Q: What does GW (G0W0@PBE) give for wurtzite AlSb in P63mc?
A: The calculated band gap is 1.59 eV.
In the lab, AlSb (zincblende, F-43m) shows a band gap of 1.65 eV.

Task: estimate the PET-MAD-S 1.6 (machine-learned potential) result for CuPt-ordered Ga₂PAs (+1.5% biaxial strain in the (0001) plane).
Answer: lowest q = 0 optical phonon frequency ν_opt (minus sign if imaginary) 70.80 cm-1